Simulation summary

With hybrid DFT (HSE06), we obtain for Hf1 Ta3 W2 (#123) a bulk modulus of 201 GPa.
Calculations on Bi1 K2 Nb1 O6 (#225) with vdW-DF3-opt1 yield a mean electron effective mass of 0.25 electron masses.
Calculations on Mn4 Mo1 (#87) with DFT-PBEsol yield a net magnetic moment of 0.84 μB per atom.
With CHGNet 0.3.0 (machine-learned potential), we obtain for chalcopyrite CuInTe2 (sheared by +3.6% between the [110] and [001] axes) an energy relative to the unstrained cell of 0.316 meV/atom and a shear stress of 0.078 GPa.
With DFT (r2SCAN), we obtain for Al2 Cu1 Ru1 (#225) a density of states within about 0.2 eV of the Fermi level of 0.375 states/eV per atom, a mean Fermi velocity of 7.284 10⁵ m/s, a shear modulus (Hill average) of 61.99 GPa, a Young's modulus (Hill average) of 166.8 GPa, an elastic constant C11 of 210.9 GPa and an elastic constant C12 of 163.7 GPa.
With DFT (r2SCAN), we obtain for Ge1 O4 Pb1 (#119) a density of 7.269 g/cm³, a mean distance to the nearest neighbour of 1.933 Å, a lattice constant a of 3.949 Å, a lattice constant c of 10.07 Å and a mean distance from the Pb site to its 6 nearest neighbours of 2.130 Å.
Calculations on C6 Pb1 Si5 (#21) with DFT (LDA) yield a volume of 11.1 Å³ per atom.
With GW (G0W0@HSE06), we obtain for Cd1 In2 N4 Si1 (#121) a calculated smallest direct gap of 2.247 eV.
With DFT (r2SCAN), we obtain for Na2GeSeTe (P21/m) a mean distance from the Na site to its first shell of neighbours of 3.119 Å.
With optB88-vdW, we obtain for Ni3 Ta1 (#194) a formation energy of -0.36 eV per atom.
With PET-OMat-S (machine-learned potential), we obtain for Cu1 Ge1 P1 Se1 (#160) a formation energy of -0.16 eV per atom.
With hybrid DFT (HSE06), we obtain for O8 Zn2 Zr3 (#12) a mean electron effective mass of 0.68 electron masses.
Calculations on O2 Se1 (#15) with rVV10 (remark: without LO-TO splitting) yield a highest zone-center phonon frequency of 689 cm⁻¹.
With PET-OMat-S (machine-learned potential), we obtain for ordered Hf0.5Ti0.5CoW (#44) a volume of 15.4 Å³ per atom.
Calculations on Ag1 Hf1 Ta1 (#129) with TM yield a density of states within about 0.2 eV of the Fermi level of 0.846 states/eV per atom.
Calculations on Hf1 Ir1 Sn1 (#216) with DFT (r2SCAN) yield a bulk modulus of 161 GPa.
With hybrid DFT (HSE06), we obtain for Ag3 Ca2 (#71) a calculated band gap of 0.00 eV.
Calculations on Co1 Rh2 Ti3 (#123) with DFT-PBEsol yield a density of states within about 0.4 eV of the Fermi level of 1.127 states/eV per atom and a largest spin moment on one atom of 0.636 μB.
Calculations on ordered Mg0.25Cd0.25Zn0.5Te0.5S0.5 (#8) with DFT (r2SCAN) yield a density of 4.655 g/cm³, a mean distance to the nearest neighbour of 2.462 Å, a lattice constant a of 13.71 Å, a lattice constant b of 4.204 Å, a lattice constant c of 7.369 Å and a β of the conventional cell of 99.83 °.
Calculations on Br1 Cd1 H1 O1 (#186) (+1.5% (0001) biaxial strain) with HISS yield a calculated smallest direct gap of 3.519 eV.
With HLE16, we obtain for Br2 O2 Sr2 Zn1 (#12) (keeping the Sr2ZnO2I2 lattice) a mean electronic relative permittivity of 2.734 and a long-wavelength refractive index (mean over directions) of 1.653.
With DFT (r2SCAN), we obtain for ordered In0.75Al0.25Sb0.75As0.25 (#25) a highest zone-centre vibration of the computed cell of 313.4 cm⁻¹ and an energy of mixing from In3AlAs4 and In3AlSb4 in the Pmm2 structure of 17.46 meV/atom.
Calculations on Pt3 S8 W1 (#164) with r2SCAN+rVV10 yield a lowest optical phonon at the zone centre (negative if imaginary) of 21.41 cm⁻¹.
Calculations on ordered Na0.5Li0.5TaS2 (#164) with mBEEF yield a volume of 16.4 Å³ per atom.